First-principles data

We ran r²SCAN on InBi [P2₁/m, monoclinic] ((4,4) superlattice) (remark: doubtful) and found that its DOS within ~0.4 eV of EF is 0.390 states/eV per atom.